## Sc4Ru3Co [I4/mmm, tetragonal]
SevenNet-0 (machine-learned potential) results
enthalpy of formation: -0.55 eV per atom

## Ti3Co5Al2 [P4/mmm, tetragonal]
DFT-PBEsol results
enthalpy of formation: -0.52 eV per atom

## Sr2Cu2ScAlN2 [Imma, orthorhombic]
DFT-r2SCAN results
enthalpy of formation: -0.58 eV per atom

## GeBi2Se4 [R-3m]
rVV10 results
enthalpy of formation: -0.34 eV per atom

## VMo4Si10 [I4/mmm, tetragonal]
r²SCAN+rVV10 results
remark: doubtful: it includes the strain energy of another functional's geometry
enthalpy of formation: -0.47 eV per atom

## HfZr5VSb2 [Amm2, orthorhombic]
WC results
remark: doubtful: it includes the strain energy of another functional's geometry
enthalpy of formation: -0.42 eV per atom

## MgGa2Se2Te2 [P1, triclinic]
DFT-r2SCAN results
enthalpy of formation: -0.75 eV per atom

## La6InSn2 [P-62m]
PET-OMat-S (machine-learned potential) results
enthalpy of formation: -0.53 eV per atom

## BeHgS2 [Pmn21, orthorhombic]
PET-OMat-S (machine-learned potential) results
enthalpy of formation: -0.52 eV per atom

## CsTlCl2 [R3m]
PET-OMat-S (machine-learned potential) results
enthalpy of formation: -1.62 eV per atom

## TaRh2 [I41/amd]
DFT-PBEsol results
enthalpy of formation: -0.60 eV per atom

## gamma2-Mn5Al8
r²SCAN+rVV10 results
enthalpy of formation: -0.18 eV per atom
experiment: formation enthalpy -40.8 kcal/mol, or -0.136 eV/atom (298 K)

## BaMo3Se3 [P63/m, hexagonal]
optB86b-vdW results
remark: doubtful: it includes the strain energy of another functional's geometry
enthalpy of formation: -0.86 eV per atom

## Ti9Zn3CN2 [P-3m1]
DFT (LDA) results
remark: doubtful: it includes the strain energy of another functional's geometry
enthalpy of formation: -0.89 eV per atom

## SrYCuSe3 [P21/m, monoclinic]
WC results
remark: doubtful: it includes the strain energy of another functional's geometry
enthalpy of formation: -1.57 eV per atom

## AlB2N2P [I-4m2, tetragonal]
r²SCAN+D3(BJ)-ATM results
enthalpy of formation: -0.72 eV per atom